First-principles data

cleavage of the Ga–O bond by H2O2 (O–O bond retained) in water for the Ga(OH)F(H2O)-OGa(OH)2(H2O) cluster model of Ga2O3, 3 further explicit waters, etchant at 1 mol/L, a path on which the metal first binds the new group; LC-ωPBE-D3(BJ)/SMD//B3LYP-D4 (remark: this method missed its lab check; includes the metal's uptake of water; the metal may hold too few waters; forms with a further bridge, which can be much lower, were left out); Gibbs energy of the reactant complex relative to the separated reactants (25 °C) -7.6 kJ/mol; Gibbs energy of the first transition state relative to the separated reactants (Ga-O forms, 25 °C) 18.4 kJ/mol; Gibbs energy of the first intermediate relative to the separated reactants (with the bond whole and a new group other than water on the metal, 25 °C) 6.7 kJ/mol; Gibbs energy of the second transition state relative to the separated reactants (2 H transfers, 25 °C) 23.1 kJ/mol; Gibbs energy of the second intermediate relative to the separated reactants (with the bond whole and a new group other than water on the metal, 25 °C) 0.1 kJ/mol; Gibbs energy of the third transition state relative to the separated reactants (Ga-O breaks and H transfer, 25 °C) 30.3 kJ/mol
the aqueous cleavage of the Ge-O bond of Ge(OH)3-OSiH3 (a cluster model of SiGe's oxide) by H3PO4, 4 further explicit waters, etchant at 1 mol/L, associative path; ωB97M-V/SMD//B3LYP-D4 (remark: this method missed its lab check); Gibbs energy of the reactant complex relative to the separated reactants (25 °C) 29.4 kJ/mol; Gibbs energy of the first transition state relative to the separated reactants (Ge-O forms, 25 °C) 41.7 kJ/mol; Gibbs energy of the first intermediate relative to the separated reactants (adduct, 25 °C) 24.4 kJ/mol; Gibbs energy of the second transition state relative to the separated reactants (H transfer, 25 °C) 43.4 kJ/mol; Gibbs energy of the second intermediate relative to the separated reactants (adduct, 25 °C) 42.8 kJ/mol; Gibbs energy of the third transition state relative to the separated reactants (Ge-O breaks, 25 °C) 49.3 kJ/mol
the aqueous cleavage of the Si-Ge bond of SiH(GeH3)2-GeH3 (a cluster model of SiGe) by water (helped by NH3), 3 further explicit waters, etchant at 1 mol/L, direct path with no adduct; ωB97M-V/SMD//B3LYP-D4 (remark: this method missed its lab check); Gibbs energy of the reactant complex relative to the separated reactants (25 °C) 29.1 kJ/mol; Gibbs energy of the first transition state relative to the separated reactants (Si-O forms, Si-Ge breaks and H transfer, 25 °C) 79.9 kJ/mol; Gibbs energy of the intermediate relative to the separated reactants (with the bond broken and a new group on the center, 25 °C) 56.5 kJ/mol; Gibbs energy of the second transition state relative to the separated reactants (H transfer, 25 °C) 70.9 kJ/mol; Gibbs energy of the product complex relative to the separated reactants (25 °C) -19.5 kJ/mol
aqueous oxidation of the Si-Si bond of Si(OH)3-SiH2PH2 (a cluster model of phosphorus-doped silicon) by H2O2, 3 further explicit waters, etchant at 1 mol/L, multistep oxidation; LC-ωPBE-D3(BJ)/SMD//B3LYP-D4 (remark: this method missed its lab check); Gibbs energy of the reactant complex relative to the separated reactants (25 °C) 28.0 kJ/mol; Gibbs energy of the first transition state relative to the separated reactants (Si-O forms and H transfer, 25 °C) 76.4 kJ/mol; Gibbs energy of the first intermediate relative to the separated reactants (adduct, 25 °C) 77.6 kJ/mol; Gibbs energy of the second intermediate relative to the separated reactants (adduct, 25 °C) 62.9 kJ/mol; Gibbs energy of the third transition state relative to the separated reactants (Si-O forms, Si-Si breaks, O-O breaks and 2 H transfers, 25 °C) 126.9 kJ/mol; Gibbs energy of the product complex relative to the separated reactants (25 °C) -523.8 kJ/mol
reaction of the OH⁻ anion with Ge(SiH3)(OH)2–SiH3 (model compound for SiGe) that cleaves the Ge–Si linkage in water, 1 further explicit water, etchant at 1 mol/L, associative path; r²SCAN-D4/SMD//B3LYP-D4 (remark: this method missed its lab check; with so few waters the separated reactants lie too high, so the etchant seems too reactive); Gibbs energy of the reactant complex relative to the separated reactants (25 °C) -18.7 kJ/mol; Gibbs energy of the first transition state relative to the separated reactants (Ge-O forms and H transfer, 25 °C) 1.5 kJ/mol; Gibbs energy of the first intermediate relative to the separated reactants (adduct, 25 °C) -2.0 kJ/mol; Gibbs energy of the second transition state relative to the separated reactants (Ge-Si breaks, 25 °C) 50.4 kJ/mol; Gibbs energy of the second intermediate relative to the separated reactants (with the bond broken and a new group on the center, 25 °C) 37.6 kJ/mol; Gibbs energy of the third transition state relative to the separated reactants (H transfer, 25 °C) 35.7 kJ/mol
the aqueous cleavage of the In-Sb bond of In(OH)2(H2O)-SbH2 (a cluster model of InSb) by HBr, 3 further explicit waters, etchant at 1 mol/L, its parts already together, a path on which the metal first binds the new group; r²SCAN-D4/SMD//B3LYP-D4 (remark: this method missed its lab check; includes the metal's uptake of water; the metal may hold too few waters); Gibbs energy of the reactant complex relative to the separated reactants (25 °C) -58.8 kJ/mol; Gibbs energy of the first intermediate relative to the separated reactants (with the bond whole and a new group other than water on the metal, 25 °C) -75.7 kJ/mol; Gibbs energy of the second transition state relative to the separated reactants (H transfer, 25 °C) 49.8 kJ/mol; Gibbs energy of the second intermediate relative to the separated reactants (with the bond whole and a new group other than water on the metal, 25 °C) 1.4 kJ/mol; Gibbs energy of the third transition state relative to the separated reactants (In-Sb breaks, 25 °C) 20.5 kJ/mol; Gibbs energy of the product complex relative to the separated reactants (25 °C) -8.7 kJ/mol
aqueous Hf(OH)3-OHf(OH)3 + H3PO4 reaction (Hf–O cleavage, HfO2 cluster model), 6 further explicit waters, etchant at 1 mol/L, a path on which the metal first binds the new group; PBE0-D3(BJ)/SMD//B3LYP-D4 (remark: this method missed its lab check; includes the metal's uptake of water; the metal may hold too few waters; forms with a further bridge, which can be much lower, were left out); Gibbs energy of the reactant complex relative to the separated reactants (25 °C) -120.1 kJ/mol; Gibbs energy of the first transition state relative to the separated reactants (Hf-O forms, 25 °C) -72.3 kJ/mol; Gibbs energy of the intermediate relative to the separated reactants (with the bond whole and a new group other than water on the metal, 25 °C) -141.9 kJ/mol; Gibbs energy of the product complex relative to the separated reactants (25 °C) -130.3 kJ/mol
the aqueous cleavage of the Si-P bond of Si(OH)3-PH2 (a cluster model of phosphorus-doped silicon) by HF, 3 further explicit waters, etchant at 1 mol/L, associative path; LC-ωPBE-D3(BJ)/SMD//B3LYP-D4 (remark: this method missed its lab check); Gibbs energy of the reactant complex relative to the separated reactants (25 °C) 19.6 kJ/mol; Gibbs energy of the first transition state relative to the separated reactants (Si-F forms and 2 H transfers, 25 °C) 61.1 kJ/mol; Gibbs energy of the intermediate relative to the separated reactants (adduct, 25 °C) 39.5 kJ/mol; Gibbs energy of the second transition state relative to the separated reactants (Si-P breaks and H transfer, 25 °C) 50.9 kJ/mol; Gibbs energy of the product complex relative to the separated reactants (25 °C) -81.0 kJ/mol
H3O⁺-assisted cleavage of the Si–N bond of Si(OH)3-N(SiH3)2 (a Si3N4 model cluster) by HF in water, 3 further explicit waters, etchant at 1 mol/L, its parts already together, associative path; LC-ωPBE-D3(BJ)/SMD//B3LYP-D4 (remark: this method missed its lab check); Gibbs energy of the reactant complex relative to the separated reactants (25 °C) 18.0 kJ/mol
aqueous oxidation of Si(OH)F2-CH3 (low-k organosilicate cluster model) at its Si-C bond by HO2⁻, 3 further explicit waters, etchant at 1 mol/L, multistep oxidation; DLPNO-CCSD(T)/CBS//B3LYP-D4 plus ωB97M-V/SMD solvation (remark: this method missed its lab check); Gibbs energy of the reactant complex relative to the separated reactants (25 °C) -20.6 kJ/mol; Gibbs energy of the first transition state relative to the separated reactants (Si-O forms, 25 °C) 24.5 kJ/mol; Gibbs energy of the intermediate relative to the separated reactants (adduct, 25 °C) -9.9 kJ/mol; Gibbs energy of the second transition state relative to the separated reactants (C-O forms, Si-C breaks and O-O breaks, 25 °C) 76.7 kJ/mol; Gibbs energy of the product complex relative to the separated reactants (25 °C) -373.1 kJ/mol
Si-Cl scission by OH⁻ (aq., Si(SiH3)3-Cl cluster for post-halogen-etch Si), 1 further explicit water, etchant at 1 mol/L, direct path with no adduct; r²SCAN-D4/SMD//B3LYP-D4 (remark: this method missed its lab check; with so few waters the separated reactants lie too high, so the etchant seems too reactive); Gibbs energy of the reactant complex relative to the separated reactants (25 °C) 28.3 kJ/mol; Gibbs energy of the product complex relative to the separated reactants (25 °C) -104.6 kJ/mol
aqueous Ga(OH)2(H2O)-NHGa(OH)2(H2O) + HBr reaction (Ga–N cleavage, GaN cluster model), 3 further explicit waters, etchant at 1 mol/L, its parts already together, a path on which the metal first binds the new group; ωB97M-V/SMD//B3LYP-D4 (remark: this method missed its lab check; includes the metal's uptake of water; the metal may hold too few waters; forms with a further bridge, which can be much lower, were left out); Gibbs energy of the reactant complex relative to the separated reactants (25 °C) -35.3 kJ/mol; Gibbs energy of the first transition state relative to the separated reactants (Ga-Br forms, 25 °C) -26.0 kJ/mol